DFT results

IrSeI (P6₃mc, #186) by r²SCAN+D4 => density ρ 8.85 g/cc, decomposition energy ΔE_d (compound minus competing phases) 116 meV atom⁻¹
Ba₂PdUO₆ (I4/m, #87) by r²SCAN+rVV10 => density ρ 7.66 g/cc, decomposition energy ΔE_d (compound minus competing phases) 34 meV atom⁻¹, cohesive energy (E_coh) 6.02 eV/atom
La3Pt2Ge5 (Cmcm) by r2SCAN => density ρ 8.64 g/cc, decomposition energy ΔE_d (compound minus competing phases) 15 meV atom⁻¹, cohesive energy (E_coh) 5.28 eV/atom, total DOS at the Fermi energy 0.31 per eV per atom
S3O4F6 (C2) by r²SCAN+D4 => density ρ 2.52 g/cc, decomposition energy ΔE_d (compound minus competing phases) 181 meV atom⁻¹